compound	symmetry	case	method	remark	classical hole capture barrier at charge +1 from the configuration coordinate diagram [eV]
indium gallium zinc oxide (InGaZnO4)	P2/m	manganese incorporated on the gallium sublattice, cation-ordered cell, M = 2 μB at charge +2, M = 3 μB at charge +1	HISS	such barriers missed their lab check, and real ones can be far lower	0.17